We ran r²SCAN on PtSmGe (No. 62) and found that its interband part of Im ε(ω) at a photon energy of 3 eV is 11 and its interband part of Im ε(ω) at a photon energy of 5 eV is 11. We ran r²SCAN on ThIr5 (P6/mmm) and found that its interband part of Im ε(ω) at a photon energy of 3 eV is 16 and its interband part of Im ε(ω) at a photon energy of 5 eV is 10. We ran r²SCAN on CuFeY2C (No. 123) and found that its interband part of Im ε(ω) at a photon energy of 3 eV is 11 and its interband part of Im ε(ω) at a photon energy of 5 eV is 5.5. When Hf3Ti2Al4 (C2/m) is calculated with r²SCAN, the interband part of Im ε(ω) at a photon energy of 3 eV is 17 and the interband part of Im ε(ω) at a photon energy of 5 eV is 8.7.